Relaxed structures from a DFT study of these cases:
- Si on Ga's site with added H near the interface of Si3N4 on the polar faces of GaN
- Si on Ga's site near the interface of Si3N4 on the polar faces of GaN

They can include metastable forms and reference structures, such as a clean host or a free molecule. Learned potentials proposed many of the starting structures, and made any amorphous part.

A periodic cell (Ga74H22N146Si51, charge +2), relaxed in r2SCAN:
293
Lattice="11.4786 0 0 -0.4415 11.4701 0 -0.2932 -0.2245 23.9293" pbc="T T T"
H 7.195 10.302 0.027
N 10.15 1.237 0.444
N 0.027 6.635 0.544
N 9.175 4.408 0.686
N 6.98 1.969 0.812
N 3.832 2.716 0.841
N 0.753 3.571 0.839
N 6.123 4.986 0.766
N 2.159 8.863 0.836
N 10.531 9.639 0.779
N 4.295 11.095 0.789
N 1.676 0.44 0.867
N 3.049 5.785 0.879
N 8.293 7.36 0.929
N 5.256 8.085 0.902
N 7.4 10.405 1.012
Ga 8.727 2.506 1.231
Ga 10.124 7.841 1.331
Ga 9.215 10.974 1.287
Ga 6.517 0.277 1.448
Ga 0.388 1.688 1.35
Ga 5.679 3.179 1.402
Ga 10.94 4.886 1.404
Ga 4.748 6.267 1.406
Ga 1.773 7.036 1.36
Ga 0.831 10.185 1.376
Ga 3.369 0.907 1.451
Ga 2.577 4.088 1.451
Ga 7.836 5.564 1.453
Ga 3.908 9.343 1.494
Ga 6.99 8.617 1.561
N 0.338 1.752 3.348
N 8.777 2.514 3.263
N 10.951 4.851 3.331
N 10.092 7.854 3.307
N 9.204 10.935 3.283
N 6.522 0.198 3.414
N 3.462 0.95 3.417
N 5.638 3.265 3.374
N 2.567 4.007 3.401
N 7.864 5.556 3.384
N 4.808 6.322 3.387
N 1.682 7.098 3.362
N 3.897 9.368 3.423
N 0.804 10.127 3.366
N 6.993 8.616 3.475
Ga 10.058 1.236 3.948
Ga 6.997 2.003 3.944
Ga 10.516 9.651 3.943
Ga 1.668 0.455 3.961
Ga 3.888 2.737 4.022
Ga 0.792 3.539 3.953
Ga 9.198 4.272 3.966
Ga 6.091 5.032 4.013
Ga 3.018 5.811 3.964
Ga -0.066 6.616 4.004
Ga 8.344 7.338 4.01
Ga 2.111 8.868 4.017
Ga 7.447 10.43 3.997
Ga 5.218 8.085 4.051
Ga 4.333 11.16 4.054
N 10.042 1.212 5.931
N 6.987 1.99 5.931
N 0.794 3.559 5.914
N 9.203 4.274 5.93
N 3.013 5.807 5.943
N 10.52 9.654 5.924
N 1.649 0.471 5.983
N 3.88 2.733 5.992
N 6.104 5.029 5.965
N -0.085 6.609 5.972
N 8.343 7.349 5.974
N 5.214 8.097 5.996
N 2.111 8.89 5.991
N 7.454 10.414 5.973
N 4.329 11.161 6.015
Ga 0.311 1.79 6.461
Ga 6.555 0.213 6.583
Ga 3.422 0.957 6.609
Ga 8.736 2.498 6.57
Ga 5.655 3.241 6.588
Ga 2.564 4.028 6.582
Ga 10.957 4.814 6.568
Ga 7.872 5.55 6.553
Ga 4.776 6.297 6.589
Ga 1.706 7.082 6.573
Ga 10.094 7.901 6.588
Ga 6.99 8.623 6.565
Ga 3.886 9.37 6.606
Ga 0.782 10.157 6.591
Ga 9.216 10.901 6.583
H 1.192 1.466 8.479
N 0.276 1.91 8.466
N 8.776 2.466 8.535
N 5.652 3.214 8.55
N 10.961 4.855 8.528
N 7.886 5.568 8.496
N 4.789 6.278 8.542
N 1.715 7.053 8.524
N 6.992 8.624 8.515
N 6.587 0.181 8.558
N 3.414 0.912 8.603
N 2.572 3.998 8.554
N 10.136 8.053 8.609
N 3.869 9.35 8.558
N 9.339 10.808 8.621
N 0.683 10.071 8.661
Ga 9.199 4.295 9.126
Ga -0.057 6.63 9.147
Ga 8.318 7.357 9.123
Ga 5.23 8.065 9.142
Ga 10.086 1.201 9.201
Ga 6.997 1.976 9.194
Ga 3.884 2.733 9.243
Ga 0.814 3.634 9.249
Ga 6.126 5.005 9.158
Ga 3.03 5.775 9.197
Ga 2.153 8.759 9.24
Ga 7.459 10.367 9.197
Ga 4.384 11.111 9.185
Si 10.535 9.662 9.278
Ga 1.977 0.078 9.529
N 9.203 4.329 11.043
N 8.34 7.359 11.024
N 10.082 1.227 11.123
N 6.143 4.967 11.107
N 3.013 5.781 11.138
N -0.05 6.619 11.054
N 5.247 8.034 11.072
N 10.546 9.705 11.11
N 4.278 11.082 11.12
N 7.003 1.95 11.155
N 3.895 2.727 11.19
N 0.83 3.519 11.228
N 2.156 8.809 11.184
N 7.431 10.381 11.15
N 1.732 0.369 11.359
Ga 6.485 0.152 11.73
Ga 8.779 2.561 11.7
Ga 10.955 4.858 11.671
Ga 7.869 5.607 11.723
Ga 4.804 6.236 11.714
Ga 10.085 7.863 11.703
Ga 6.996 8.569 11.707
Ga 5.676 3.205 11.793
Ga 1.687 7.014 11.832
Ga 3.949 9.265 11.777
Ga 3.528 0.956 11.946
Ga 0.351 1.717 11.858
Ga 2.613 4.039 11.943
Ga 9.114 10.995 11.857
Ga 0.943 10.03 12.076
H 0.239 1.5 13.386
H 3.703 1.084 13.502
N 8.97 2.946 13.541
N 6.117 0 13.553
N 10.8 5.204 13.586
N 8.102 5.781 13.626
N 5.025 6.094 13.601
N 10.012 7.846 13.596
N 6.989 8.28 13.586
N 1.411 7.111 13.736
N 4.064 8.675 13.745
N 2.962 4.27 13.8
N 9.055 -0.031 13.905
N 5.595 3.121 13.873
H -0.006 4.544 14.02
N 1.551 9.784 13.961
H 6.566 3.38 14.091
Si 9.16 4.571 14.088
Si 8.414 7.43 14.146
H 4.267 9.605 14.146
Si 5.507 7.6 14.204
Si -0.213 6.842 14.265
Si 4.567 4.642 14.368
H 0.463 2.652 14.461
Si 2.394 8.309 14.497
H 9.351 10.95 14.473
Si 5.645 1.327 14.612
Si 6.984 11.153 14.615
Si 8.867 1.708 14.706
N 0.559 3.406 15.142
N 7.299 1.356 15.279
Si 2.184 3.902 15.275
Si 0.898 10.589 15.262
N 1.537 0.795 15.496
N 9.208 4.314 15.748
N 10.676 10.638 15.676
N 3.379 2.734 15.845
N 8.483 7.862 15.845
N 4.679 0.457 15.904
N 10.122 1.828 15.896
N 5.705 7.642 15.907
N 6.604 10.163 15.924
N -0.384 6.79 16.005
N 4.718 4.828 16.091
Si 10.625 3.454 16.177
N 2.815 8.031 16.17
Si -0.086 0.796 16.29
Si 3.034 1.172 16.28
H 9.035 5.095 16.369
N 1.96 5.255 16.393
Si 7.051 8.58 16.45
Si 9.811 7.58 16.902
Si 4.387 7.918 16.909
N 1.295 10.011 16.89
Si 5.287 10.856 16.928
Si 4.546 3.336 16.989
H 6.45 2.073 17.089
Si 3.452 5.388 17.209
Si 0.507 5.749 17.154
Si -0.359 10.187 17.303
N 4.255 9.57 17.524
N 11.083 4.206 17.612
Si 2.519 9.161 17.612
N 5.704 2.358 17.727
H 6.815 6.036 17.838
N 2.6 1.344 17.924
N 10.304 8.908 17.941
N -0.134 0.307 18.003
N 9.401 6.424 18.084
N 4.071 6.692 18.105
N 6.858 0.112 18.176
N 3.497 3.994 18.197
N 7.093 8.759 18.157
H 2.069 0.596 18.346
N 0.609 6.746 18.584
H 8.735 2.135 18.679
Si 7.93 5.982 18.797
Si 2.676 2.721 18.939
Si 7.378 10.354 18.888
N 9.653 2.199 19.111
Si 10.067 3.88 19.055
Si 5.915 1.266 19.162
N 8.361 4.417 19.339
N 2.113 8.845 19.338
Si 10.368 0.678 19.419
Si 10.571 6.505 19.372
N 8.986 10.666 19.503
Si 10.113 9.289 19.649
Si 6.506 8.116 19.726
Si 4.282 6.269 19.833
Si 1.609 7.262 19.943
N 4.981 -0.079 19.958
N 1.305 3.02 19.968
N 3.824 2.287 20.116
N 10.936 4.972 20.076
N 5.431 4.893 20.172
N 2.568 5.853 20.272
N 7.502 6.851 20.25
N 9.901 7.762 20.318
N 4.898 7.917 20.277
N 6.645 9.745 20.324
N 6.407 2.464 20.377
Si 7.118 4.031 20.439
N 2.145 0.313 20.509
Si 1.132 4.647 20.614
N -0.025 9.882 20.6
Si 1.721 10.058 20.589
Si 3.779 0.73 20.799
Si 4.9 3.358 20.759
Si 4.784 9.726 20.811
N 10.99 0.932 21.136
Si 1.132 1.591 21.056
H -0.385 10.695 21.117
Si 8.697 7.366 21.473
H 0.167 8.229 21.521
N 0.707 7.364 21.562
N 3.139 9.869 21.684
Si 7.265 10.087 21.924
N 8.364 0.281 22.145
N 7.36 4.301 22.178
N 0.778 4.826 22.326
N 8.21 8.739 22.331
N 4.513 3.633 22.417
N 9.549 6.022 22.366
N 5.533 10.139 22.415
H 7.556 0.829 22.462
N 4.077 0.934 22.478
Si 9.8 1.259 22.488
N 1.671 2.293 22.544
N 10.117 3.033 22.522
H 5.487 6.125 22.568
Si -0.161 6.235 22.642
Si 8.966 4.396 22.833
Si 5.781 4.725 22.939
Si 3.425 2.402 23.045
Si 0.377 3.349 23.041
Si 4.051 10.822 22.961
H 1.928 8.635 23.743
H 10.171 9.394 23.686
H 7.941 7.295 23.846
H 5.004 7.921 23.812

A periodic cell (Ga74H22N146Si51, charge +2), relaxed in r2SCAN:
293
Lattice="11.4786 0 0 -0.4415 11.4701 0 -0.2932 -0.2245 23.9293" pbc="T T T"
H 7.219 10.282 0.025
N 10.158 1.229 0.445
N 0.032 6.625 0.548
N 9.183 4.401 0.69
N 6.991 1.962 0.813
N 3.839 2.712 0.84
N 0.76 3.563 0.841
N 6.131 4.978 0.768
N 2.168 8.849 0.827
N 10.534 9.627 0.776
N 4.303 11.087 0.783
N 1.684 0.43 0.869
N 3.056 5.774 0.881
N 8.3 7.349 0.932
N 5.264 8.075 0.901
N 7.41 10.395 1.012
Ga 8.739 2.497 1.235
Ga 0.396 1.679 1.348
Ga 10.131 7.83 1.334
Ga 9.225 10.966 1.29
Ga 6.527 0.266 1.441
Ga 3.381 0.9 1.442
Ga 5.689 3.171 1.401
Ga 10.948 4.875 1.412
Ga 4.755 6.257 1.408
Ga 1.779 7.024 1.36
Ga 0.838 10.17 1.362
Ga 2.583 4.079 1.455
Ga 7.844 5.554 1.459
Ga 3.915 9.334 1.486
Ga 6.998 8.607 1.562
N 8.794 2.499 3.272
N 10.964 4.83 3.344
N 10.101 7.836 3.31
N 9.214 10.925 3.287
N 6.535 0.187 3.406
N 3.481 0.941 3.405
N 0.352 1.733 3.35
N 5.652 3.255 3.373
N 2.572 3.995 3.407
N 7.876 5.542 3.389
N 4.816 6.31 3.389
N 1.689 7.082 3.361
N 3.905 9.357 3.415
N 0.811 10.104 3.351
N 7.002 8.604 3.475
Ga 1.691 0.429 3.931
Ga 7.009 1.99 3.943
Ga 10.524 9.635 3.939
Ga 10.076 1.221 3.959
Ga 3.902 2.728 4.016
Ga 0.804 3.514 3.969
Ga 9.21 4.258 3.975
Ga 6.102 5.022 4.014
Ga 3.026 5.799 3.967
Ga -0.057 6.598 4.01
Ga 8.351 7.325 4.013
Ga 5.225 8.075 4.049
Ga 2.12 8.852 4.01
Ga 7.455 10.419 3.996
Ga 4.347 11.148 4.045
N 1.705 0.414 5.946
N 7.006 1.976 5.931
N 0.811 3.502 5.946
N 9.22 4.256 5.943
N 3.02 5.795 5.947
N 10.522 9.634 5.917
N 10.086 1.193 5.955
N 3.899 2.732 5.981
N 6.117 5.024 5.965
N -0.075 6.58 5.982
N 8.348 7.336 5.976
N 5.218 8.089 5.992
N 2.119 8.868 5.98
N 7.46 10.404 5.972
N 4.346 11.15 6.002
Ga 0.401 1.692 6.451
Ga 6.561 0.201 6.588
Ga 3.454 0.955 6.598
Ga 8.755 2.475 6.572
Ga 5.674 3.236 6.582
Ga 2.58 4.016 6.587
Ga 10.98 4.783 6.579
Ga 7.886 5.538 6.557
Ga 4.785 6.29 6.588
Ga 1.716 7.072 6.582
Ga 10.1 7.881 6.588
Ga 6.993 8.612 6.564
Ga 3.889 9.365 6.6
Ga 0.786 10.124 6.583
Ga 9.22 10.882 6.586
H 11.113 2.553 8.22
N 0.279 1.814 8.539
N 8.775 2.451 8.545
N 5.668 3.226 8.541
N 7.902 5.561 8.501
N 4.797 6.285 8.54
N 1.712 7.087 8.53
N 6.981 8.613 8.513
N 3.854 9.361 8.547
N 6.557 0.179 8.561
N 3.4 0.953 8.569
N 2.601 4.026 8.558
N 11.001 4.791 8.553
N 10.139 8.038 8.605
N 0.647 10.129 8.633
N 9.298 10.779 8.623
Ga 9.205 4.286 9.145
Ga -0.048 6.614 9.146
Ga 8.316 7.356 9.125
Ga 5.212 8.078 9.138
Ga 6.983 1.971 9.195
Ga 3.905 2.745 9.226
Ga 6.132 5.012 9.16
Ga 3.037 5.814 9.202
Ga 2.118 8.838 9.229
Ga 7.417 10.355 9.203
Ga 4.316 11.132 9.18
Ga 1.73 0.385 9.31
Ga 10.002 1.13 9.267
Ga 0.92 3.639 9.345
Si 10.525 9.658 9.265
N 8.33 7.364 11.026
N 9.196 4.329 11.057
N 6.136 4.974 11.109
N 3.002 5.796 11.142
N -0.061 6.619 11.052
N 5.232 8.043 11.068
N 10.53 9.709 11.096
N 4.259 11.093 11.109
N 1.678 0.422 11.231
N 10.049 1.221 11.165
N 6.987 1.956 11.155
N 3.887 2.745 11.173
N 2.139 8.826 11.168
N 7.408 10.385 11.156
N 0.83 3.527 11.28
Ga 6.455 0.159 11.728
Ga 8.754 2.565 11.72
Ga 10.944 4.868 11.687
Ga 7.86 5.613 11.729
Ga 4.796 6.247 11.714
Ga 10.078 7.872 11.701
Ga 6.981 8.572 11.706
Ga 5.66 3.209 11.791
Ga 1.675 7.038 11.826
Ga 3.929 9.28 11.762
Ga 3.469 0.958 11.877
Ga 0.338 1.708 11.876
Ga 9.09 10.982 11.883
Ga 2.623 4.053 11.961
Ga 0.937 10.087 11.997
H 3.587 1.06 13.439
H 0.229 1.481 13.401
N 6.103 0.022 13.556
N 8.955 2.955 13.555
N 10.789 5.215 13.595
N 8.091 5.789 13.631
N 5.022 6.104 13.601
N 10.001 7.854 13.593
N 6.98 8.29 13.585
N 1.4 7.128 13.73
N 4.054 8.689 13.735
N 2.964 4.286 13.809
N 9.042 -0.031 13.916
N 5.587 3.126 13.875
N 1.538 9.813 13.928
H -0.015 4.555 14.029
H 6.561 3.383 14.082
Si 9.149 4.581 14.099
Si 8.404 7.439 14.145
H 4.258 9.622 14.129
Si 5.496 7.614 14.201
Si -0.221 6.856 14.264
Si 4.567 4.655 14.374
H 0.46 2.658 14.462
Si 2.38 8.336 14.48
H 9.338 10.951 14.489
Si 5.648 1.342 14.626
Si 6.97 11.159 14.616
Si 8.86 1.712 14.716
N 0.554 3.415 15.141
Si 0.888 10.602 15.242
N 7.294 1.361 15.291
Si 2.18 3.91 15.278
N 1.528 0.807 15.499
N 10.667 10.649 15.67
N 3.374 2.742 15.847
N 9.203 4.324 15.758
N 8.476 7.869 15.845
N 4.672 0.468 15.905
N 10.118 1.837 15.9
N 5.696 7.649 15.904
N 6.592 10.168 15.924
N -0.389 6.799 16.005
N 4.718 4.835 16.096
Si 10.622 3.463 16.179
N 2.807 8.045 16.157
Si -0.091 0.803 16.291
Si 3.027 1.18 16.28
H 9.039 5.106 16.38
N 1.957 5.263 16.394
Si 7.042 8.585 16.448
Si 9.804 7.587 16.901
Si 4.376 7.927 16.902
N 1.287 10.017 16.873
Si 5.279 10.863 16.928
Si 4.543 3.342 16.992
H 6.449 2.082 17.093
Si 3.448 5.395 17.21
Si 0.504 5.758 17.153
Si -0.364 10.192 17.293
N 4.246 9.578 17.522
N 11.083 4.213 17.613
Si 2.509 9.169 17.602
N 5.701 2.364 17.729
H 6.812 6.039 17.839
N 2.596 1.35 17.924
N 10.301 8.914 17.939
N -0.135 0.31 18.002
N 9.398 6.43 18.083
N 4.062 6.702 18.101
N 6.856 0.117 18.174
N 3.494 4 18.199
N 7.089 8.763 18.154
H 2.061 0.604 18.344
N 0.605 6.752 18.584
H 8.736 2.139 18.68
Si 7.928 5.985 18.798
Si 2.674 2.726 18.94
Si 7.377 10.358 18.885
N 9.654 2.203 19.112
Si 10.068 3.884 19.056
Si 5.914 1.27 19.161
N 8.361 4.421 19.34
N 2.107 8.852 19.332
Si 10.367 0.681 19.418
Si 10.568 6.51 19.371
N 8.984 10.67 19.502
Si 10.113 9.294 19.647
Si 6.506 8.12 19.724
Si 4.279 6.275 19.83
Si 1.607 7.268 19.94
N 4.981 -0.074 19.956
N 1.302 3.024 19.969
N 3.822 2.292 20.118
N 10.935 4.977 20.077
N 5.43 4.898 20.171
N 2.566 5.859 20.27
N 7.502 6.855 20.25
N 9.9 7.767 20.317
N 4.897 7.92 20.274
N 6.646 9.749 20.321
N 6.407 2.468 20.377
Si 7.119 4.034 20.44
N 2.145 0.317 20.508
Si 1.131 4.652 20.614
N -0.026 9.885 20.601
Si 1.719 10.062 20.585
Si 3.779 0.733 20.798
Si 4.9 3.363 20.758
Si 4.784 9.728 20.807
N 10.991 0.933 21.135
Si 1.133 1.594 21.056
H -0.387 10.696 21.119
Si 8.696 7.37 21.473
H 0.164 8.231 21.523
N 0.706 7.367 21.563
N 3.139 9.871 21.679
Si 7.265 10.089 21.921
N 8.365 0.283 22.146
N 7.364 4.3 22.18
N 0.779 4.826 22.326
N 8.21 8.742 22.331
N 4.517 3.634 22.418
N 9.55 6.024 22.369
N 5.534 10.139 22.411
H 7.558 0.83 22.468
N 4.078 0.934 22.477
Si 9.803 1.258 22.488
N 1.674 2.293 22.545
N 10.121 3.031 22.525
H 5.493 6.123 22.573
Si -0.16 6.234 22.644
Si 8.97 4.395 22.836
Si 5.787 4.723 22.941
Si 3.429 2.402 23.044
Si 0.381 3.349 23.042
Si 4.052 10.82 22.956
H 1.938 8.615 23.734
H 10.162 9.379 23.683
H 7.948 7.28 23.85
H 5.014 7.908 23.81

A periodic cell (Ga74H22N146Si51, charge +2), relaxed in r2SCAN:
293
Lattice="11.4786 0 0 -0.4415 11.4701 0 -0.2932 -0.2245 23.9293" pbc="T T T"
H 7.165 10.28 0.019
N 10.149 1.231 0.453
N 0.026 6.629 0.545
N 9.171 4.405 0.682
N 6.974 1.96 0.799
N 3.835 2.715 0.832
N 6.123 4.981 0.764
N 2.164 8.851 0.819
N 10.527 9.624 0.755
N 4.296 11.085 0.781
N 1.67 0.439 0.947
N 0.75 3.563 0.851
N 3.052 5.784 0.865
N 8.292 7.353 0.928
N 5.255 8.078 0.899
N 7.391 10.393 0.999
Ga 8.717 2.506 1.214
Ga 10.121 7.831 1.332
Ga 9.207 10.953 1.26
Ga 6.519 0.269 1.445
Ga 3.394 0.908 1.435
Ga 0.376 1.69 1.358
Ga 5.682 3.176 1.399
Ga 2.588 4.089 1.436
Ga 10.933 4.89 1.394
Ga 4.749 6.261 1.405
Ga 1.774 7.027 1.36
Ga 0.826 10.155 1.35
Ga 7.834 5.559 1.454
Ga 3.908 9.336 1.49
Ga 6.988 8.608 1.562
N 8.763 2.518 3.246
N 10.943 4.855 3.321
N 10.091 7.843 3.307
N 0.802 10.08 3.337
N 9.199 10.905 3.258
N 6.532 0.19 3.408
N 3.499 0.946 3.395
N 0.338 1.743 3.445
N 5.641 3.261 3.369
N 2.585 4.006 3.386
N 7.866 5.548 3.384
N 4.811 6.315 3.385
N 1.683 7.079 3.361
N 3.897 9.359 3.418
N 6.992 8.603 3.473
Ga 1.729 0.387 3.867
Ga 9.989 1.204 3.892
Ga 0.81 3.597 3.911
Ga 10.516 9.635 3.946
Ga 6.987 1.996 3.952
Ga 3.897 2.732 4.025
Ga 9.196 4.267 3.972
Ga 6.094 5.027 4.017
Ga 3.028 5.808 3.976
Ga -0.066 6.614 4.017
Ga 8.343 7.328 4.017
Ga 2.117 8.845 4.024
Ga 7.442 10.411 4.002
Ga 5.218 8.076 4.056
Ga 4.349 11.146 4.059
N 1.696 0.417 5.921
N 10.023 1.186 5.905
Ga 0.345 1.725 5.898
N 6.995 1.981 5.932
N 0.807 3.549 5.905
N 9.212 4.26 5.932
N 3.012 5.794 5.949
N 10.52 9.642 5.919
N 3.885 2.731 5.984
N 6.109 5.024 5.965
N -0.082 6.583 5.982
N 8.345 7.34 5.975
N 5.213 8.09 5.995
N 2.11 8.877 5.989
N 7.455 10.405 5.972
N 4.334 11.154 6.009
Ga 6.554 0.203 6.599
Ga 3.439 0.957 6.627
Ga 8.743 2.49 6.583
Ga 5.663 3.236 6.595
Ga 2.576 4.015 6.607
Ga 10.961 4.786 6.597
Ga 7.877 5.542 6.563
Ga 4.778 6.29 6.599
Ga 1.709 7.074 6.594
Ga 10.097 7.886 6.599
Ga 6.988 8.613 6.574
Ga 3.884 9.365 6.616
Ga 0.779 10.136 6.615
Ga 9.216 10.879 6.603
H 0.611 1.706 7.872
N 8.776 2.457 8.538
N 5.662 3.218 8.548
N 10.992 4.799 8.55
N 7.899 5.56 8.501
N 4.79 6.276 8.545
N 1.715 7.076 8.536
N 6.988 8.615 8.518
N 6.57 0.174 8.564
N 3.417 0.927 8.59
N 2.57 4.003 8.566
N 10.14 8.041 8.607
N 3.862 9.351 8.557
N 9.323 10.805 8.622
N 0.672 10.108 8.654
N 0.418 1.722 8.866
Ga 9.209 4.283 9.143
Ga 8.321 7.354 9.131
Ga 5.217 8.069 9.146
Ga 10.063 1.195 9.248
Ga 6.99 1.966 9.201
Ga 3.89 2.728 9.237
Ga 6.131 5.005 9.166
Ga 3.024 5.788 9.208
Ga -0.046 6.609 9.155
Ga 2.122 8.827 9.243
Ga 7.442 10.363 9.204
Ga 4.328 11.123 9.191
Ga 0.851 3.581 9.334
Si 10.54 9.665 9.271
Ga 1.744 0.375 9.408
N 8.337 7.358 11.031
N 9.2 4.324 11.057
N 6.142 4.968 11.111
N 3.008 5.784 11.147
N -0.057 6.615 11.06
N 5.242 8.033 11.074
N 10.54 9.707 11.101
N 4.274 11.081 11.122
N 10.059 1.225 11.165
N 6.994 1.949 11.159
N 3.89 2.734 11.186
N 2.15 8.811 11.183
N 7.423 10.377 11.155
N 1.718 0.396 11.341
N 0.827 3.525 11.297
Ga 6.473 0.147 11.729
Ga 8.765 2.559 11.724
Ga 10.95 4.861 11.694
Ga 7.867 5.606 11.73
Ga 4.8 6.237 11.718
Ga 10.086 7.872 11.703
Ga 6.99 8.568 11.71
Ga 5.666 3.203 11.794
Ga 1.682 7.025 11.832
Ga 3.94 9.268 11.771
Ga 3.504 0.949 11.917
Ga 0.345 1.704 11.905
Ga 9.104 10.987 11.87
Ga 2.615 4.043 11.961
Ga 0.958 10.069 12.035
H 0.186 1.492 13.429
H 3.744 1.102 13.481
N 6.111 -0.012 13.554
N 8.95 2.953 13.561
N 10.789 5.21 13.604
N 8.095 5.785 13.634
N 5.026 6.093 13.605
N 10.008 7.851 13.598
N 6.985 8.284 13.59
N 1.406 7.113 13.739
N 4.061 8.674 13.745
N 2.965 4.273 13.813
N 9.044 -0.033 13.919
N 5.591 3.121 13.873
H -0.015 4.55 14.033
N 1.551 9.793 13.954
H 6.564 3.371 14.09
Si 9.149 4.576 14.104
Si 8.41 7.434 14.147
H 4.266 9.607 14.138
Si 5.503 7.601 14.205
Si -0.217 6.848 14.268
Si 4.57 4.642 14.374
H 0.454 2.657 14.462
Si 2.388 8.317 14.492
H 9.342 10.949 14.486
Si 5.622 1.318 14.599
Si 6.974 11.151 14.62
Si 8.851 1.706 14.717
N 0.555 3.405 15.151
N 7.28 1.352 15.281
Si 2.181 3.9 15.281
Si 0.896 10.59 15.255
N 1.531 0.797 15.501
N 10.673 10.638 15.676
N 9.202 4.32 15.765
N 8.481 7.863 15.849
N 4.668 0.45 15.907
N 10.111 1.829 15.906
N 3.375 2.731 15.853
N 5.702 7.638 15.91
N 6.597 10.16 15.929
N -0.384 6.794 16.011
N 4.721 4.824 16.098
Si 10.62 3.454 16.183
N 2.812 8.033 16.17
Si -0.092 0.797 16.287
Si 3.029 1.168 16.284
H 9.043 5.104 16.385
N 1.96 5.253 16.4
Si 7.047 8.577 16.449
Si 9.809 7.582 16.903
Si 4.383 7.917 16.908
N 1.293 10.014 16.889
Si 5.28 10.853 16.927
Si 4.545 3.332 16.992
H 6.439 2.059 17.08
Si 3.453 5.385 17.212
Si 0.507 5.75 17.155
Si -0.36 10.187 17.3
N 4.253 9.567 17.532
N 11.082 4.205 17.618
Si 2.516 9.16 17.607
N 5.702 2.35 17.728
H 6.813 6.035 17.843
N 2.597 1.34 17.93
N 10.306 8.909 17.944
N -0.136 0.306 18.004
N 9.4 6.426 18.087
N 4.068 6.69 18.107
N 6.861 0.107 18.176
N 3.499 3.991 18.204
N 7.094 8.755 18.158
H 2.057 0.597 18.346
N 0.608 6.743 18.589
H 8.745 2.133 18.66
Si 7.93 5.981 18.799
Si 2.672 2.72 18.94
Si 7.38 10.349 18.886
N 9.65 2.197 19.12
Si 10.068 3.878 19.058
Si 5.922 1.26 19.158
N 8.361 4.417 19.341
N 2.111 8.843 19.339
Si 10.366 0.675 19.416
Si 10.57 6.504 19.374
N 8.985 10.663 19.508
Si 10.115 9.287 19.65
Si 6.507 8.114 19.724
Si 4.281 6.268 19.832
Si 1.61 7.26 19.943
N 4.983 -0.078 19.958
N 1.3 3.017 19.972
N 3.811 2.29 20.129
N 10.934 4.971 20.083
N 5.432 4.893 20.173
N 2.568 5.85 20.277
N 7.502 6.85 20.254
N 9.903 7.761 20.321
N 4.899 7.915 20.278
N 6.647 9.743 20.323
N 6.403 2.462 20.375
Si 7.116 4.028 20.435
N 2.144 0.309 20.513
Si 1.131 4.646 20.616
N -0.024 9.878 20.607
Si 1.72 10.054 20.587
Si 3.778 0.729 20.797
Si 4.898 3.357 20.755
Si 4.786 9.723 20.806
N 10.99 0.929 21.137
Si 1.132 1.588 21.055
H -0.385 10.691 21.121
Si 8.697 7.366 21.472
H 0.167 8.225 21.525
N 0.709 7.361 21.567
N 3.141 9.865 21.683
Si 7.267 10.084 21.921
N 8.366 0.279 22.152
N 7.36 4.296 22.177
N 0.777 4.819 22.332
N 8.213 8.739 22.333
N 4.514 3.632 22.415
N 9.548 6.021 22.368
N 5.536 10.136 22.413
H 7.558 0.825 22.474
N 4.074 0.928 22.479
Si 9.803 1.258 22.479
N 10.116 3.028 22.527
N 1.667 2.282 22.552
H 5.49 6.124 22.569
Si -0.162 6.231 22.64
Si 8.963 4.396 22.829
Si 5.782 4.723 22.935
Si 3.428 2.401 23.036
Si 0.375 3.342 23.044
Si 4.053 10.816 22.954
H 1.943 8.607 23.726
H 10.151 9.362 23.663
H 7.94 7.289 23.846
H 5.004 7.913 23.808
